Relaxed structures from a DFT study of interstitial Ni at the P core of the 30° Shockley partial in InP (F-43m)

They can include metastable forms and reference structures, such as a clean host or a free molecule. Learned potentials proposed many of the starting structures, and made any amorphous part.

The defect in the perfect supercell (In288NiP288), relaxed in r2SCAN:
577
Lattice="21.7031 -20.4618 0 21.7031 20.4618 0 0 0 16.707" pbc="T T T"
P 21.703 -17.905 0
In 24.114 -17.053 0
P 16.881 -14.49 0
P 24.115 -14.495 0
In 19.293 -13.639 0
In 26.526 -13.643 0
P 12.057 -11.08 0
P 19.294 -11.082 0
P 26.529 -11.084 0
In 14.47 -10.229 0
In 21.705 -10.23 0
In 28.945 -10.244 0
P 14.47 -7.672 0
P 21.704 -7.673 0
P 28.919 -7.682 0
Ni 33.761 -7.617 -0.002
In 9.645 -6.821 0
In 16.882 -6.821 0
In 24.116 -6.82 0
In 31.272 -6.743 -0.001
P 9.645 -4.264 0
P 16.882 -4.264 0
P 24.115 -4.262 0
P 38.567 -4.257 0
P 31.328 -4.207 0
In 4.819 -3.413 0
In 12.057 -3.414 0
In 19.293 -3.412 0
In 26.526 -3.408 0
In 33.76 -3.421 -0.001
P 4.819 -0.856 0
P 12.057 -0.857 0
P 19.293 -0.854 0
P 26.526 -0.85 0
P 33.761 -0.855 0
P 40.993 -0.855 0
In -0.002 -0.002 0
In 7.231 -0.007 0
In 14.47 -0.007 0
In 21.704 0 0
In 28.934 0.011 0
In 36.169 0.009 0
P 7.229 2.549 0
P 14.47 2.549 0
P 21.703 2.557 0
P 28.936 2.567 0
P 36.171 2.566 0
In 9.642 3.395 0
In 16.88 3.404 0
In 24.114 3.411 0
In 31.348 3.418 0
In 38.584 3.415 0
P 9.64 5.948 0
P 16.881 5.96 0
P 24.114 5.968 0
P 31.348 5.974 0
In 12.057 6.781 0
In 19.29 6.819 0
In 26.525 6.822 0
In 33.76 6.825 0
P 12.057 9.329 0
P 19.288 9.377 0
P 26.524 9.38 0
In 14.462 10.2 0
In 21.699 10.229 0
In 28.936 10.232 0
P 14.391 12.753 0
P 21.696 12.787 0
P 28.935 12.789 0
In 16.815 13.646 -0.001
In 24.108 13.64 0
P 24.11 16.197 0
In 19.284 17.046 0
P 32.594 -7.708 2.022
In 20.501 -17.047 2.088
P 20.499 -14.491 2.088
P 27.728 -14.5 2.088
In 15.676 -13.638 2.088
In 22.911 -13.64 2.088
P 15.676 -11.081 2.088
P 22.911 -11.082 2.088
P 30.142 -11.098 2.089
In 10.851 -10.229 2.088
In 18.088 -10.23 2.088
In 25.323 -10.231 2.088
P 10.851 -7.672 2.088
P 18.088 -7.673 2.089
P 25.319 -7.673 2.09
In 13.264 -6.822 2.089
In 20.5 -6.821 2.089
In 27.729 -6.82 2.095
P 6.026 -4.264 2.088
P 13.264 -4.265 2.089
P 20.499 -4.263 2.089
P 27.731 -4.261 2.09
P 34.976 -4.207 2.106
In 8.438 -3.413 2.088
In 15.676 -3.414 2.089
In 22.91 -3.41 2.089
In 30.131 -3.381 2.098
In 37.391 -3.381 2.095
P 1.203 -0.855 2.088
P 8.438 -0.857 2.088
P 15.676 -0.857 2.089
P 22.909 -0.852 2.089
P 30.14 -0.829 2.092
P 37.383 -0.829 2.09
In 3.615 -0.003 2.088
In 10.851 -0.007 2.089
In 18.087 -0.003 2.089
In 25.32 0.001 2.089
In 32.557 0.009 2.085
In 39.796 0.011 2.088
P 10.851 2.549 2.089
P 3.615 2.555 2.089
P 18.087 2.554 2.089
P 25.32 2.559 2.089
P 32.555 2.566 2.087
P 39.792 2.566 2.088
In 6.026 3.405 2.088
In 13.265 3.395 2.091
In 20.497 3.409 2.088
In 27.73 3.415 2.09
In 34.966 3.418 2.088
P 13.266 5.948 2.093
P 20.496 5.967 2.088
P 27.731 5.972 2.089
P 34.966 5.974 2.088
In 8.438 6.807 2.088
In 15.675 6.806 2.091
In 22.908 6.82 2.088
In 30.142 6.824 2.089
P 15.675 9.363 2.09
P 22.907 9.378 2.088
P 30.142 9.381 2.088
In 10.855 10.2 2.083
In 18.08 10.23 2.087
In 25.318 10.231 2.088
P 18.062 12.789 2.075
P 25.316 12.788 2.088
In 20.48 13.637 2.082
In 27.728 13.641 2.088
P 20.492 16.196 2.087
In 22.904 17.049 2.087
In 35.005 -6.743 2.154
In 31.383 -6.817 4.126
P 21.704 -17.903 4.177
In 24.115 -17.051 4.177
P 16.882 -14.489 4.177
P 24.116 -14.493 4.177
In 19.294 -13.639 4.177
In 26.528 -13.641 4.177
P 12.057 -11.08 4.177
P 19.294 -11.082 4.177
P 26.53 -11.083 4.176
In 14.469 -10.23 4.177
In 21.706 -10.23 4.177
In 28.942 -10.232 4.174
P 14.47 -7.673 4.177
P 21.705 -7.673 4.178
P 28.962 -7.673 4.165
In 9.644 -6.821 4.177
In 16.882 -6.822 4.178
In 24.116 -6.821 4.179
P 9.645 -4.264 4.177
P 16.882 -4.265 4.177
P 24.115 -4.263 4.178
P 31.357 -4.257 4.165
P 38.585 -4.261 4.178
In 4.82 -3.412 4.176
In 12.057 -3.414 4.177
In 19.293 -3.412 4.178
In 26.526 -3.409 4.179
In 33.759 -3.38 4.192
P 4.821 -0.854 4.176
P 12.057 -0.857 4.178
P 19.293 -0.855 4.177
P 26.526 -0.851 4.178
P 40.995 -0.85 4.177
P 33.759 -0.828 4.181
In 0.001 0.001 4.177
In 7.233 -0.003 4.177
In 14.47 -0.007 4.178
In 21.704 -0.001 4.177
In 28.935 0.01 4.184
In 36.174 0.012 4.18
P 14.471 2.549 4.18
P 7.233 2.554 4.177
P 21.703 2.557 4.177
P 28.936 2.566 4.18
P 36.173 2.568 4.178
In 9.646 3.404 4.177
In 16.881 3.405 4.178
In 24.114 3.411 4.177
In 31.348 3.415 4.176
In 38.585 3.416 4.177
P 9.646 5.961 4.177
P 16.882 5.962 4.18
P 24.114 5.968 4.177
P 31.348 5.973 4.177
In 12.059 6.807 4.178
In 19.291 6.82 4.176
In 26.524 6.823 4.177
In 33.76 6.825 4.177
P 12.058 9.364 4.179
P 19.289 9.379 4.175
P 26.524 9.38 4.177
In 14.465 10.218 4.171
In 21.7 10.231 4.176
In 28.935 10.233 4.176
P 14.478 12.779 4.193
P 21.694 12.789 4.171
P 28.935 12.79 4.176
In 16.886 13.642 4.177
In 24.107 13.641 4.174
P 24.111 16.198 4.176
In 19.293 17.053 4.178
P 32.554 -7.672 6.248
In 20.498 -17.05 6.265
P 20.499 -14.493 6.265
P 27.733 -14.495 6.265
In 15.675 -13.638 6.265
In 22.911 -13.64 6.265
P 15.676 -11.081 6.265
P 22.912 -11.083 6.265
P 30.146 -11.085 6.264
In 10.85 -10.229 6.265
In 18.088 -10.231 6.265
In 25.324 -10.231 6.264
P 10.85 -7.672 6.265
P 18.089 -7.673 6.266
P 25.332 -7.673 6.262
In 13.263 -6.822 6.265
In 20.501 -6.822 6.267
In 27.749 -6.825 6.257
In 34.963 -6.82 6.27
P 6.027 -4.263 6.265
P 13.263 -4.265 6.265
P 20.5 -4.264 6.266
P 27.737 -4.266 6.263
P 34.967 -4.26 6.266
In 8.439 -3.411 6.265
In 15.675 -3.414 6.266
In 22.911 -3.411 6.267
In 30.148 -3.417 6.262
In 37.378 -3.407 6.265
P 1.206 -0.852 6.265
P 8.44 -0.854 6.265
P 15.676 -0.858 6.266
P 22.91 -0.853 6.266
P 30.145 -0.856 6.264
P 37.378 -0.849 6.265
In 3.618 0 6.265
In 10.852 -0.003 6.265
In 18.087 -0.003 6.266
In 25.32 0 6.266
In 32.551 0.012 6.27
In 39.79 0.003 6.265
P 3.618 2.558 6.265
P 10.852 2.554 6.266
P 18.087 2.554 6.266
P 25.32 2.558 6.266
P 32.553 2.568 6.267
P 39.79 2.56 6.265
In 6.03 3.41 6.265
In 13.264 3.405 6.266
In 20.497 3.41 6.265
In 27.73 3.414 6.268
In 34.965 3.417 6.266
P 13.265 5.962 6.268
P 20.497 5.968 6.265
P 27.73 5.971 6.266
P 34.966 5.973 6.266
In 8.442 6.819 6.264
In 15.675 6.819 6.265
In 22.908 6.821 6.265
In 30.141 6.825 6.264
P 15.673 9.378 6.264
P 22.907 9.379 6.264
P 30.141 9.382 6.265
In 10.854 10.231 6.262
In 18.085 10.23 6.264
In 25.318 10.233 6.264
P 18.088 12.789 6.267
P 25.316 12.79 6.263
In 20.498 13.642 6.265
In 27.728 13.642 6.264
P 20.498 16.2 6.266
In 22.909 17.052 6.265
P 21.704 -17.903 8.353
In 24.116 -17.051 8.353
P 16.881 -14.492 8.353
P 24.116 -14.493 8.353
In 19.293 -13.64 8.353
In 26.528 -13.642 8.353
P 12.057 -11.08 8.353
P 19.294 -11.083 8.353
P 26.529 -11.084 8.353
In 14.469 -10.23 8.353
In 21.706 -10.23 8.354
In 28.941 -10.234 8.353
P 14.469 -7.673 8.353
P 21.712 -7.673 8.354
P 28.944 -7.676 8.354
In 9.643 -6.82 8.353
In 16.881 -6.822 8.354
In 24.127 -6.822 8.354
In 31.356 -6.828 8.354
P 9.645 -4.263 8.353
P 16.882 -4.266 8.353
P 24.119 -4.264 8.354
P 31.353 -4.268 8.353
P 38.584 -4.26 8.353
In 4.823 -3.41 8.353
In 12.057 -3.413 8.353
In 19.293 -3.412 8.354
In 26.532 -3.414 8.353
In 33.761 -3.407 8.353
P 4.823 -0.852 8.353
P 12.058 -0.855 8.353
P 19.293 -0.855 8.354
P 26.528 -0.855 8.353
P 40.995 -0.851 8.353
P 33.76 -0.848 8.353
In 0.001 0.001 8.353
In 7.235 0 8.353
In 14.47 -0.005 8.353
In 21.703 0 8.353
In 28.939 -0.003 8.353
In 36.171 0.004 8.353
P 7.235 2.557 8.353
P 14.471 2.552 8.353
P 21.703 2.558 8.353
P 28.937 2.556 8.353
P 36.172 2.562 8.353
In 9.647 3.409 8.353
In 16.881 3.408 8.353
In 24.114 3.411 8.353
In 31.345 3.419 8.353
In 38.584 3.413 8.353
P 9.647 5.967 8.353
P 16.881 5.966 8.353
P 24.114 5.969 8.353
P 31.347 5.975 8.353
In 12.058 6.82 8.353
In 19.292 6.82 8.353
In 26.524 6.825 8.353
In 33.759 6.825 8.353
P 12.056 9.379 8.353
P 19.29 9.378 8.353
P 26.523 9.382 8.353
In 14.468 10.23 8.353
In 21.702 10.231 8.354
In 28.935 10.233 8.353
P 14.471 12.789 8.354
P 21.704 12.789 8.353
P 28.934 12.79 8.353
In 16.881 13.644 8.353
In 24.114 13.642 8.353
P 24.114 16.2 8.353
In 19.293 17.053 8.353
In 20.499 -17.05 10.442
P 20.499 -14.493 10.442
P 27.733 -14.495 10.442
In 15.675 -13.639 10.441
In 22.911 -13.64 10.442
P 15.676 -11.082 10.441
P 22.912 -11.083 10.442
P 30.146 -11.085 10.443
In 10.85 -10.229 10.442
In 18.088 -10.231 10.441
In 25.324 -10.231 10.442
P 10.85 -7.672 10.441
P 18.089 -7.673 10.441
P 25.332 -7.673 10.445
In 13.263 -6.822 10.441
In 20.501 -6.822 10.44
In 27.749 -6.825 10.45
In 34.963 -6.82 10.437
P 6.027 -4.263 10.442
P 13.263 -4.265 10.441
P 20.5 -4.264 10.441
P 27.737 -4.266 10.444
P 34.967 -4.26 10.441
In 8.439 -3.411 10.442
In 15.675 -3.414 10.441
In 22.911 -3.411 10.44
In 30.149 -3.417 10.444
In 37.378 -3.407 10.441
P 1.206 -0.852 10.441
P 8.44 -0.854 10.442
P 15.676 -0.857 10.441
P 22.909 -0.853 10.441
P 30.145 -0.856 10.442
P 37.378 -0.849 10.441
In 3.618 0 10.442
In 10.852 -0.003 10.441
In 18.087 -0.003 10.441
In 25.32 0 10.44
In 32.551 0.012 10.437
In 39.79 0.003 10.441
P 3.618 2.558 10.442
P 10.852 2.554 10.441
P 18.087 2.554 10.44
P 25.32 2.558 10.441
P 32.553 2.568 10.439
P 39.79 2.56 10.442
In 6.03 3.41 10.442
In 13.264 3.405 10.44
In 20.497 3.41 10.442
In 27.73 3.414 10.439
In 34.966 3.417 10.44
P 13.265 5.962 10.439
P 20.497 5.968 10.442
P 27.73 5.971 10.441
P 34.966 5.973 10.441
In 8.442 6.819 10.442
In 15.675 6.819 10.441
In 22.908 6.821 10.442
In 30.141 6.825 10.442
P 15.673 9.378 10.442
P 22.907 9.379 10.442
P 30.141 9.382 10.442
In 10.854 10.231 10.445
In 18.085 10.23 10.442
In 25.318 10.233 10.442
P 18.088 12.789 10.44
P 25.316 12.79 10.444
In 20.498 13.642 10.441
In 27.728 13.642 10.443
P 20.498 16.2 10.441
In 22.909 17.052 10.441
P 32.554 -7.672 10.46
P 21.704 -17.903 12.53
In 24.115 -17.051 12.53
P 16.882 -14.489 12.53
P 24.116 -14.493 12.53
In 19.294 -13.639 12.53
In 26.528 -13.641 12.53
P 12.057 -11.08 12.53
P 19.294 -11.082 12.53
P 26.53 -11.083 12.531
In 14.47 -10.23 12.53
In 21.706 -10.23 12.53
In 28.943 -10.232 12.533
P 14.47 -7.673 12.53
P 21.705 -7.673 12.529
P 28.962 -7.673 12.542
In 9.644 -6.821 12.53
In 16.882 -6.822 12.529
In 24.117 -6.821 12.528
P 9.645 -4.264 12.53
P 16.882 -4.265 12.53
P 24.115 -4.263 12.529
P 31.358 -4.257 12.542
P 38.585 -4.26 12.528
In 4.82 -3.412 12.531
In 12.057 -3.414 12.53
In 19.293 -3.412 12.529
In 26.526 -3.409 12.528
In 33.76 -3.38 12.515
P 4.821 -0.854 12.53
P 12.057 -0.857 12.529
P 19.293 -0.855 12.53
P 26.526 -0.851 12.529
P 40.995 -0.85 12.53
P 33.759 -0.828 12.525
In 0.001 0.001 12.53
In 7.233 -0.003 12.53
In 14.47 -0.007 12.528
In 21.704 -0.001 12.53
In 28.935 0.01 12.523
In 36.174 0.012 12.527
P 14.471 2.549 12.526
P 7.233 2.554 12.53
P 21.703 2.557 12.53
P 28.936 2.566 12.527
P 36.173 2.568 12.529
In 9.646 3.404 12.53
In 16.881 3.405 12.528
In 24.114 3.411 12.529
In 31.348 3.416 12.53
In 38.585 3.416 12.529
P 9.646 5.961 12.53
P 16.882 5.962 12.527
P 24.114 5.968 12.53
P 31.348 5.973 12.53
In 12.059 6.807 12.529
In 19.291 6.82 12.53
In 26.524 6.822 12.529
In 33.76 6.825 12.53
P 12.058 9.364 12.527
P 19.289 9.379 12.532
P 26.524 9.38 12.53
In 14.465 10.217 12.536
In 21.7 10.231 12.531
In 28.935 10.233 12.53
P 14.479 12.779 12.514
P 21.694 12.789 12.536
P 28.935 12.79 12.531
In 16.887 13.642 12.529
In 24.107 13.641 12.533
P 24.111 16.198 12.531
In 19.293 17.054 12.529
In 31.383 -6.816 12.581
In 20.501 -17.047 14.619
P 20.5 -14.491 14.618
P 27.728 -14.5 14.619
In 15.676 -13.638 14.618
In 22.911 -13.64 14.618
P 15.676 -11.081 14.618
P 22.911 -11.082 14.619
P 30.142 -11.098 14.618
In 10.851 -10.229 14.618
In 18.088 -10.23 14.618
In 25.323 -10.231 14.618
P 10.851 -7.672 14.618
P 18.088 -7.673 14.618
P 25.319 -7.673 14.618
In 13.264 -6.822 14.618
In 20.5 -6.821 14.618
In 27.73 -6.82 14.612
In 35.004 -6.744 14.55
P 6.026 -4.264 14.619
P 13.263 -4.265 14.618
P 20.499 -4.263 14.618
P 27.731 -4.261 14.617
P 34.977 -4.207 14.6
In 8.438 -3.413 14.618
In 15.676 -3.414 14.618
In 22.91 -3.41 14.618
In 30.131 -3.381 14.609
In 37.392 -3.38 14.611
P 1.203 -0.855 14.618
P 8.438 -0.857 14.618
P 15.676 -0.857 14.618
P 22.909 -0.852 14.618
P 30.14 -0.829 14.614
P 37.383 -0.829 14.617
In 3.615 -0.003 14.618
In 10.851 -0.007 14.618
In 18.087 -0.003 14.618
In 25.32 0.001 14.618
In 32.556 0.009 14.622
In 39.796 0.011 14.619
P 10.851 2.549 14.618
P 3.615 2.555 14.618
P 18.087 2.554 14.618
P 25.32 2.559 14.618
P 32.555 2.566 14.619
P 39.792 2.567 14.618
In 6.026 3.405 14.618
In 13.265 3.395 14.616
In 20.497 3.409 14.618
In 27.73 3.415 14.617
In 34.966 3.418 14.618
P 13.265 5.948 14.614
P 20.497 5.967 14.618
P 27.731 5.972 14.618
P 34.966 5.974 14.618
In 8.438 6.807 14.619
In 15.675 6.807 14.617
In 22.908 6.82 14.618
In 30.142 6.824 14.618
P 15.675 9.363 14.617
P 22.907 9.378 14.619
P 30.142 9.381 14.618
In 10.855 10.2 14.623
In 18.08 10.23 14.62
In 25.318 10.231 14.619
P 18.062 12.789 14.632
P 25.316 12.788 14.619
In 20.48 13.637 14.624
In 27.728 13.641 14.619
P 20.492 16.196 14.619
In 22.904 17.049 14.619
P 32.593 -7.708 14.683
